With PBE0-D3(BJ)//ωB97X-D3(BJ), we obtain for the gas-phase protolysis Pt(MeCp)(CH3)2(OH) + H2O → Pt(MeCp)(CH3)(OH)2 + CH4 (remark: the same calculation in ωB97M-V missed its lab check on transition metals' reaction enthalpies) a reaction enthalpy at 298 K of 29.1 kJ/mol. With r2SCAN-D4/SMD//B3LYP-D4 with no outer waters, we obtain for the aqueous conversion of [Ru(H2PO4)2(OH)(H2O)3] (octahedral, doublet, ligand bound by 2 phosphoryl O, protonated at phosphoryl O ×4) to [Ru(HPO4)(H2PO4)(H2O)4] (octahedral, doublet, ligand bound by 2 phosphoryl O, protonated at phosphoryl O ×3) (balanced by liquid water; ligand, in any protonation state: phosphate) (remark: not checked against measurements) a standard Gibbs energy change at 25 °C of 7.3 kJ/mol. With harmonic transition-state theory on rev-vdW-DF2, we obtain for the reaction Mo(PhEt)2* → Mo(PhEt)* + PhEt* on Mo(110) precovered with 4.6 O per nm² (1.75 nm² cell, PhEt: ethylbenzene) (remark: this method missed its lab check on clean surfaces' barriers; the path may rise further; any barrier to entering the layer is left out; only an estimate, as no saddle converged; may be too fast, as any rise to the separated fragments isn't counted) a log10 of the reaction probability per collision from the gas (300 °C, if the layer doesn't block it) of 0.0. With HSE06 ΔSCF on r2SCAN+rVV10 geometries, we obtain for a C atom (in C9H24N3O3Zr; bonded to 2 H, N and C; one of 2 alike) of the adsorbed product of the step O-Zr(NEtMe)3* + O3 → O-Zr(NEtMe)2(NMeCHMe-OOOH)* (earlier: Zr(NEtMe)4 binds at O-H and loses NEtMe as HNEtMe) on α-cristobalite SiO2(101) with 4.9 single silanols per nm² (coverage 0.61 per nm²) (remark: its lab check passed, but had no case like this; the product may have lower forms) a core-level C 1s binding energy (from the vacuum level of the adsorbate-free surface, calibrated to one measured line) of 290.74 eV. Calculations on an O atom (bonded to H and O; donating an H bond to O) of intact adsorbed H2O2 on bare monoclinic HfO2(-111) (coverage 0.76 per nm²) with r2SCAN ΔSCF on r2SCAN+rVV10 geometries (remark: not checked against measurements; at best metastable, as a reacted form is lower) yield an initial-state part of the O 1s shift (relative to O bonded to H and O in gaseous H2O2) of -0.19 eV. Calculations on a slab model of the orthorhombic Pca21 ZrO₂ (001) surface (free-standing, 6 cation layers) (polar axis along c, 1×2 supercell (53 Å²) with 2 OH⁻ adsorbed on the positive surface and 2 H⁺ on the negative surface, 2 Ga substituting for Zr and 1 oxygen vacancy, dopants in the outermost cation layer of the positive polar surface) with r2SCAN+rVV10 (remark: not checked against measurements; includes a lasting rearrangement of the host; sensitive to the arrangement of H) yield a change on doping in the vacuum-level step (polarization's positive face minus polarization's negative face) of -0.30 eV. With HSE, we obtain for an interstitial phosphorus atom in ordered Mg₀.₁₂₅Zn₀.₈₇₅Se [F-43m, no. 216] (ordered phase of the alloy) a distance from the P atom to its nearest neighbour, Zn (charge +1) of 2.25 Å, a distance from the P atom to its nearest neighbour, Se (charge 0) of 2.19 Å and a distance from the P atom to its nearest neighbour, Se (charge -1) of 2.24 Å. Calculations on randomly placed Cu atoms on Al sites in Al [Fm-3m] (5.8 per 100 lattice sites, atoms at rest, averaged over directions) with LDA + Kubo-Greenwood on PBEsol geometries yield a residual resistivity of 3.4 μΩ cm and a residual resistivity per defect concentration of 0.59 μΩ cm per % of sites. Calculations on a Mo atom (in F4Mo; bonded to 4 F, and to Ta of the surface) of reacted MoF6 (split into F4Mo (on Ta) and 2 × F (on Ta)) on bare θ-TaN(0001), ending in Ta (adsorption density 1.12 nm⁻²) with r2SCAN ΔSCF on r2SCAN+rVV10 geometries (remark: not checked against measurements; the surface is metastable, as it has a lower form; other products may be lower; less sure for a transition metal in a compound) yield a core-level Mo 3d5/2 binding-energy shift (relative to Mo bonded to 6 F in gaseous MoF6, after adding the adsorbate-free surface's work function) of -9.31 eV, an initial-state part of the Mo 3d5/2 shift (relative to Mo bonded to 6 F in gaseous MoF6, after adding the adsorbate-free surface's work function) of -4.84 eV and a final-state (screening) part of the Mo 3d5/2 shift (relative to Mo bonded to 6 F in gaseous MoF6, after adding the adsorbate-free surface's work function) of -4.47 eV. With r2SCAN-D4/SMD//B3LYP-D4, we obtain for OH⁻ attack on a WO₂(OH)-OWO₂OH cluster representing WO₃ with W–O bond rupture in aqueous medium (3 extra explicit H2O, [etchant] = 1 M, hydrolysis pathway) (remark: this method missed its lab check; the vibrations don't confirm a saddle; the metal has fewer neighbors than in many solids, so may react far more easily than its film; the metal may hold too few waters; ωB97M-V's barriers on metals are below measured ones; forms with a further bridge, which can be much lower, were left out) a Gibbs energy barrier at 25 °C (largest rise from the reactants or any minimum reached first) of 34.9 kJ/mol and a log10 of the Eyring rate per bond in s⁻¹ (25 °C, 1 mol/L of etchant) of 6.7. Calculations on interstitial carbon near the 4H-SiC(11-20)/SiO₂ interface (bonded to 1 C + 3 Si at q = +2 and 1 C + 3 Si at q = -2, 4H-SiC, 0.7 Å from interface 2) with HISS (remark: one site in one model; includes a wider rearrangement of the stack; the defect moves or rebonds away from this site; its depth differs with its charge; the same calculation in HSE06 missed its lab check) yield a transition level above valence band of 4H-SiC (+1/0) of 1.49 eV. With r2SCAN+rVV10, we obtain for a w-Al₀.₈₆B₀.₁₄N(0001) capacitor (Ta(111) electrodes, shorted, V = 0) (8 ML (cation planes), zigzag-chain ordering of the minority cation, bcc Ta coherently strained to the film, one domain) (remark: this method missed its lab check; an electrode reconstructed; an interface reacted; includes any change in the interface's bonding) a change in the electron barrier on polarization switching (pointing away from the electrode minus toward it) of 0.37 eV and an effective screening length of 0.012 Å. Calculations on the complex formed by beryllium on the indium site and phosphorus on the indium site in zinc blende InP [F-43m, no. 216] (q = -1) with r²SCAN yield a Bader charge of P (one atom 1.1 Å from the defect's centre) of -0.80 e, a Bader charge of P (one atom 2.0 Å from the defect's centre) of 0.13 e, a Bader charge of P (mean over 2 atoms 3.0 Å from the defect's centre) of -1.03 e, a Bader charge of P (mean over 2 atoms 3.1 Å from the defect's centre) of -0.61 e, a Bader charge of In (mean over 2 atoms 3.4 Å from the defect's centre) of 0.81 e and a Bader charge of In (mean over 2 atoms 3.5 Å from the defect's centre) of 0.81 e. Calculations on an O atom (neighbours Ga at 1.82 Å (which has 4 O), Ga at 1.91 Å (4 O), Zn at 1.99 Å (4 O); 3.55 Å from the defect) at interstitial H (charge -1; as H on metal; nearest metals Ga at 1.7 Å, In at 1.9 Å, Zn at 2.8 Å, Zn at 2.9 Å and Zn at 3.2 Å) in a-InGaZnO (In:Ga:Zn = 1:1:2) with r²SCAN (remark: not checked against measurements; a learned potential made the glass; usually not the lowest form at this charge; without the cell's charged background, about 0.2 eV higher per unit of positive charge; with the core hole its sign may differ) yield an initial-state O 1s binding-energy shift (relative to its element's mean in the defect-free film) of 0.13 eV and an initial-state O 1s binding-energy shift (relative to the same atom without the defect) of -0.57 eV. Calculations on a 4-atom Mn cluster on bare GaAs(110) (lowest form found, unreacted with the surface) with rev-vdW-DF2 (remark: the same calculation in r2SCAN+rVV10 missed its lab check; may include a change of the surface itself; an atom lies within the surface; includes a change of depth between the clusters; rests on an intact structure that is metastable against reacting with the surface; the flat form isn't level) yield an energy to detach one atom as an isolated adatom of 0.73 eV. Calculations on an O atom (bonded to 2 In and 1 Zn; to 3 In and 1 Zn without the defect; 2.70 Å from the defect) at an O vacancy (charge +2; the missing O was bonded to 2 In and 2 Zn; nearest metals Zn at 2.1 Å, In at 2.2 Å, In at 2.3 Å, Zn at 2.4 Å and Zn at 3.2 Å) in a-InGaZnO (In:Ga:Zn = 5:1:6) with r²SCAN (remark: not checked against measurements; a learned potential made the glass; without the cell's charged background, about 0.2 eV higher per unit of positive charge; with the core hole its sign may differ) yield an initial-state O 1s binding-energy shift (relative to its element's mean in the defect-free film) of 0.14 eV and an initial-state O 1s binding-energy shift (relative to the same atom without the defect) of -0.11 eV. With LDA on r2SCAN+rVV10 geometries, we obtain for wurtzite Al₀.₆₇Sc₀.₃₃N(0001) grown on W(110) and capped with Al(111), under short-circuit conditions (8 cation planes thick, ordered alloy with zigzag chains of the rarer cation, bcc W and fcc Al strained to fit the film, abrupt single-domain model, polarized away from the top interface) (remark: not checked against measurements; an electrode reconstructed) an out-of-plane electric field in the film (negative if it opposes the polarization) of 2.6 MV/cm. With HSE, we obtain for Ga on Hf's site next to Ta on Hf's site in HfZrO4 [Pc] (an ordered alloy, in its lowest form at each charge) (remark: the supercell may bias an open shell's anisotropy; a charge isn't stable at this strain; not checked against measurements) a change in formation energy at +2% biaxial strain in the (001) plane (charge -1, Fermi level at the valence band top) of -38 meV. With RPBE//rev-vdW-DF2, we obtain for hfac(ads) + O(ads) → CF₃C(O)CC(CF₃)O(ads) + OH(ads) on Ir(100) (hfac: hexafluoroacetylacetonate) (remark: not checked against measurements) a reaction energy (each species adsorbed separately) of -0.11 eV. Calculations on initially bare wurtzite ZnO(10-10) with 1.5 O/nm² each replaced by 2 Br (surface unit cell of 1.34 nm²) with HSE06//r2SCAN+rVV10 (remark: a rebuilt layer, which a real surface needn't reach) yield a highest occupied level of the slab's upper half (relative to vacuum) of -6.95 eV and a lowest unoccupied level of the slab's upper half (relative to vacuum) of -4.22 eV. Calculations on one calcium atom on free-standing monolayer 1H-WSe₂ with a vacancy of one tungsten and three of its selenium neighbours (cut from the upper face) (adsorbed from below) with r2SCAN+rVV10 (remark: this method missed its lab check) yield a height above the sheet's mid-plane of -2.34 Å. Calculations on an In atom (bonded to 5 O; 3.61 Å from the defect) at an O vacancy holding one H (charge -1; as H on metal; the missing O was bonded to 1 In and 2 Ga; nearest metals Ga at 1.8 Å, In at 2.4 Å, Ga at 2.8 Å, In at 3.4 Å and Ga at 3.5 Å) in amorphous In-Ga-Zn oxide (In:Ga:Zn = 3:2:1) with LAK on r2SCAN geometries (remark: such values missed their lab check, which had only other elements; a learned potential made the glass; it may ionize in a larger cell; metals trap two of the electrons, and in HSE06 such forms are almost never as stable as charge +1) yield a quadrupole coupling C_Q of ¹¹⁵In of 188 MHz. With HSE06 on r2SCAN geometries, we obtain for a Zn atom (bonded to 4 O; 2.49 Å from the defect) at interstitial H (charge +1; as a hydroxyl; nearest metals Zn at 2.4 Å, Ga at 2.4 Å, Zn at 2.5 Å, Zn at 2.7 Å and Ga at 2.9 Å) in a-GaZnO (Ga:Zn = 1:2) (remark: such values missed their lab check; a learned potential made the glass) a quadrupole coupling C_Q of ⁶⁷Zn of -46.3 MHz. Calculations on a vacancy on the Ga site near the interface of SiO₂ on both polar surfaces of GaN (d = 5.9 Å from interface 1 into GaN, (0001) Ga-face of GaN abutting SiO₂, NN: 4 N) with HSE (remark: one site in one model; this method missed its lab check) yield an isotropic N-14 hyperfine coupling of the atom with the most spin (charge state -1) of 19.1 MHz.